Simulation summary

Task: estimate the r²SCAN result for TaNb2C3 (I4/mmm, tetragonal).
Answer: electronic density of states near the Fermi level (within about 0.4 eV) 0.307 states/eV per atom

Task: estimate the PET-OMat-S (machine-learned potential) result for the TiPtSi2 (0 1 0) surface (Pmc21, orthorhombic) (13.3 Å thick layer).
Answer: surface energy per unit area 1.52 J/m²

Q: What does GGA-PBE give for Se substituting for Br in a sheet of Y2C2IBr (1 in 4) (remark: doubtful)?
A: The work function Φ is 5.06 eV.

Task: estimate the GGA-PBEsol result for a free-standing 2D crystal of PbSnS2.
Answer: valence band maximum below the vacuum level 4.40 eV